Relaxed structures from a DFT study of the reaction In(CH3)2* + H* → InCH3* + CH4(g) (elimination from an adsorbed fragment; the group's CH3 leaves with the other site's H) at two bonded surface atoms (Ga-H and N-In(CH3)2) on otherwise clean GaN(10-10)

They can include metastable forms and reference structures, such as a clean host or a free molecule. Learned potentials proposed many of the starting structures, and made any amorphous part.

A slab (CGa48H19InN48), relaxed in r2SCAN+rVV10 with the first 48 atoms held:
117
Lattice="12.7076 0 0 0 10.3482 0 0 0 25" pbc="T T F"
H 0 4.658 6
H 3.177 4.658 6
H 6.354 4.658 6
H 9.531 4.658 6
H 0 9.832 6
H 3.177 9.832 6
H 6.354 9.832 6
H 9.531 9.832 6
H 0 2.281 6.529
H 3.177 2.281 6.529
H 6.354 2.281 6.529
H 9.531 2.281 6.529
H 0 7.455 6.529
H 3.177 7.455 6.529
H 6.354 7.455 6.529
H 9.531 7.455 6.529
Ga 0 0 7.483
Ga 3.177 0 7.483
Ga 6.354 0 7.483
Ga 9.531 0 7.483
N 0 1.949 7.483
N 3.177 1.949 7.483
N 6.354 1.949 7.483
N 9.531 1.949 7.483
Ga 0 5.174 7.483
Ga 3.177 5.174 7.483
Ga 6.354 5.174 7.483
Ga 9.531 5.174 7.483
N 0 7.123 7.483
N 3.177 7.123 7.483
N 6.354 7.123 7.483
N 9.531 7.123 7.483
Ga 1.589 2.587 8.4
Ga 4.765 2.587 8.4
Ga 7.942 2.587 8.4
Ga 11.119 2.587 8.4
N 1.589 4.536 8.4
N 4.765 4.536 8.4
N 7.942 4.536 8.4
N 11.119 4.536 8.4
Ga 1.589 7.761 8.4
Ga 4.765 7.761 8.4
Ga 7.942 7.761 8.4
Ga 11.119 7.761 8.4
N 1.589 9.71 8.4
N 4.765 9.71 8.4
N 7.942 9.71 8.4
N 11.119 9.71 8.4
N 1.589 1.926 10.218
N 4.769 1.922 10.214
N 7.932 1.93 10.229
N 11.117 1.925 10.223
Ga 1.583 5.132 10.238
Ga 4.771 5.135 10.237
Ga 7.943 5.129 10.247
N 1.586 7.096 10.219
N 4.768 7.098 10.22
N 7.944 7.096 10.22
N 11.121 7.096 10.223
Ga 1.587 10.312 10.243
Ga 4.767 10.31 10.244
Ga 7.941 10.314 10.246
Ga 11.119 10.307 10.246
Ga 11.122 5.13 10.253
Ga 0.003 2.585 11.106
Ga 3.193 2.574 11.115
Ga 6.332 2.58 11.143
Ga 9.525 2.585 11.11
N 3.177 4.516 11.137
Ga 0.001 7.758 11.11
Ga 3.175 7.768 11.095
Ga 6.357 7.768 11.103
Ga 9.531 7.76 11.108
N 0.008 4.522 11.182
N 6.35 4.519 11.164
N 9.532 4.522 11.172
N 0 9.695 11.164
N 3.175 9.697 11.153
N 6.355 9.701 11.164
N 9.53 9.696 11.164
N 0 1.907 13
N 3.185 1.902 12.961
N 6.33 1.913 13.023
N 9.527 1.907 13.003
Ga 3.176 5.135 13.004
N 0.006 7.071 13.007
N 3.169 7.081 12.981
N 6.361 7.081 12.99
N 9.533 7.076 13.001
Ga 0.017 5.124 13.116
Ga 6.358 5.132 13.059
Ga 9.531 5.129 13.098
Ga 0 10.307 13.086
Ga 3.175 10.311 13.075
Ga 6.354 10.313 13.091
Ga 9.53 10.307 13.088
Ga 1.608 2.7 13.622
Ga 7.928 2.718 13.64
Ga 11.118 2.723 13.638
Ga 1.592 7.907 13.634
Ga 4.764 7.895 13.616
Ga 7.944 7.903 13.633
Ga 11.122 7.897 13.636
N 4.754 4.539 13.849
Ga 4.741 2.594 13.897
N 1.631 4.5 13.923
N 7.933 4.514 13.9
N 11.125 4.514 13.906
N 1.589 9.695 13.891
N 4.761 9.681 13.876
N 7.943 9.692 13.896
N 11.12 9.688 13.89
In 4.139 3.989 15.982
H 4.053 6.659 16.489
C 3.721 5.804 17.084
H 2.644 5.869 17.237
H 4.223 5.823 18.05
